HSE06 ΔSCF on r2SCAN+rVV10 geometries predicts that a Si atom (bonded to 4 I, and to 2 O of the surface) of intact adsorbed SiI4 on amorphous HfO2 with 6.7 OH per nm² (coverage 0.84 per nm²) (remark: not checked against measurements; one small patch, and a learned potential made the glass; at best metastable, as a reacted form is lower) has a Si 2p3/2 chemical shift referenced to the silicon atom bonded to 4 I in the free SiI4 molecule of -1.70 eV.